| Compound | Space group | Case | experiment | Method | Remark | Result |
|---|---|---|---|---|---|---|
| Bi2SSeI2 | Pm | sheet, 3 layers | - | r²SCAN+D3(BJ) | - | average electron effective mass 0.26 m_e |
| Ga3NP2 | Imm2 | neutral Ga vacancy (next to 2 N and 2 P), 30-atom cell | - | DFT (r2SCAN) | - | average outward displacement of the defect's nearest neighbors -0.086 Å; max. displacement of host atoms 0.972 Å |
| ScPd₅Si | P4/mmm | neutral Sc-site vacancy, 28-atom supercell, elemental reference states | - | hybrid DFT (HSE06) | doubtful: it includes the strain energy of another functional's geometry | formation energy E_f 5.36 eV |
| La₃In₂Ga₂(010) surface | C2/m | 4.1 Å thick film | - | DFT (PBEsol) | - | WF 2.72 eV |
| GaSF | R3m | sheet, 2 layers | - | HISS | doubtful | CBM depth below vacuum 2.86 eV |
| orthorhombic platinum silicide(001) surface | Pnma | 5.9 Å thick film | PtSi (Pnma): work function 4.97 eV | DFT (PBEsol) | - | WF 4.73 eV |
| Ni₄Zn₃Ge(100) surface | I4/mmm | 9.6 Å thick film | - | HISS | - | WF 4.68 eV |
| W₇Mo₅(100) surface | C2/m | 6.7 Å thick film | - | HSE12s | - | average DOS within approximately ±0.2 eV of the Fermi level 0.637 states/eV per atom |
| CuAg₃Hf₂P₄ | Cm | - | - | AM05 | doubtful: it includes the strain energy of another functional's geometry | mixing energy relative to Cu₂HfP₂ and Ag₂HfP₂ in the P-3m1 structure 19.82 meV per atom |
| La₃Te₂S | P-3m1 | neutral native La interstitial, 24-atom supercell, elemental reference states | - | r²SCAN+SOC | doubtful: it includes the strain energy of another functional's geometry | formation energy E_f 3.86 eV |
| MnFe2Co3 | Cmmm | (010) surface, 4.0 Å film | - | PBEsol+SOC | - | computed energy band gap 0.00 eV |
| MnCoSn4 | - | (100) film, about 10 Å thick | - | hybrid DFT (HSE06) | - | magnetic moment per atom 0.91 μB per atom |